Calculated properties

PBE+D4 run on zinc(II) oxide (ZnO) (space group F-43m), (110)-oriented surface, t_film = 9.8 Å finished: ionization energy = 6.02 eV; vs measured: ZnO (P63mc): ionisation energy = 7.82 eV (photoemission threshold)
r2SCAN run on HfZr3Ti2N6 (space group Cm), Ti(Zr)^0 defect (site 1 of 3), pure-element reservoirs, 36-atom supercell (remark: doubtful: it includes the strain energy of another functional's geometry) finished: formation energy = -0.07 eV
PBE run on Z phase (NbCrN), Mo(Cr) defect, on 1 of 8 sublattice sites finished: density of states within about 0.4 eV of the Fermi level = 0.394 states/eV per atom
HSE06 run on MnCl3 (space group P3212), sheet, 1 layer (remark: not the ground state) finished: magnetic moment = 1.00 μB per atom
PBE run on CuAu-I GaAlAs2 (remark: doubtful) finished: mean electronic relative permittivity = 11.74
PET-OMat-S+D3(BJ) (machine-learned potential) run on InGa2Se3 (space group Cm) finished: bulk modulus = 29 GPa
PBE+D3(BJ) run on BiSb3Se4Te2 (space group Pm), sheet, 2 layers finished: ionization energy = 5.16 eV
PBE+D4 run on B8 magnesium telluride (10-10) surface, t_film = 14.5 Å finished: ionization energy = 5.62 eV
PET-OMat-S+D3(BJ) (machine-learned potential) run on MgZnCl4 (space group C2/m) finished: formation energy = -1.75 eV per atom
vdW-DF-C09 run on ZrTa4C5 (space group R-3m), W(Ta) defect (site 2 of 2), 25% W doping finished: density of states within about 0.4 eV of the Fermi level = 0.336 states/eV per atom
LDA run on ReAg2Cl6 (space group R-3), 2D sheet, 2-layer slab finished: magnetic moment = 0.33 μB per atom
PET-OMat-S (machine-learned potential) run on PtTe (space group R-3m), N(i)^0 defect, Te-rich limit, 28-atom supercell finished: formation energy = 2.82 eV
PBEsol run on GaAl2PAs2 (space group P3m1), P(i)^0 defect, supercell of 24 atoms (remark: doubtful: the moment doesn't fit the electron count, so bands are partly filled on this k-mesh) finished: net spin moment of the cell = 0.554 μB, largest spin moment on one atom = 0.076 μB
rev-vdW-DF2 run on ZrNbCN (11-20) surface (space group R3m), t_film = 8.0 Å (remark: doubtful: it includes the strain energy of another functional's geometry) finished: surface energy = 3.17 J/m²
PBE run on Ba2ZrTiO6 (space group P4mm) finished: density = 5.947 g/cm³, mean distance to the nearest neighbour = 2.154 Å, lattice constant a = 5.797 Å, lattice constant c = 4.235 Å, mean distance from Ba to its 4 nearest neighbours = 2.875 Å
PBEsol+D3 run on Sn3ZnO4 (space group I4mm), 2D sheet, 1 monolayer finished: calculated band gap = 2.62 eV